Simulation summary

Compound, Symmetry, Method, Result
Bi2Cu(SeO3)4, P21/c, r²SCAN, C11 71.5 GPa; C12 22.2 GPa; C13 31.9 GPa; C22 55.7 GPa; C23 26.9 GPa; C33 40.2 GPa
ZrRhZnIn, F-43m, r²SCAN, plasma frequency 1.86 eV; r.m.s. Fermi speed 2.26 ×10⁵ m/s; resistivity–mean free path product (ρλ) 36.5 ×10⁻¹⁶ Ω m²